Calculated properties

## La₂MnRh₄Ge₃ [#115], Cᵢ[0] center, 30-atom cell, chemical potentials of the pure elements
PET-OMat-S (machine-learned potential) results
remark: not the ground state
formation energy: 1.50 eV

## Nb4NiP [P4/mcc], neutral P-on-Ni antisite, 24-atom cell, from the pure elements
r2SCAN+rVV10 results
formation energy: -2.39 eV

## CoPTe [Pmn21], neutral Te-on-P antisite, 24-atom cell, from the pure elements
SevenNet-l3i5 (machine-learned potential) results
formation energy: 0.70 eV

## CdHgZnSe₃ [#1], Cd_Hg[0] center (site 1 of 2), 24-atom cell, chemical potentials of the pure elements
HSE06 hybrid DFT results
remark: doubtful: it includes the strain energy of another functional's geometry
formation energy: -0.92 eV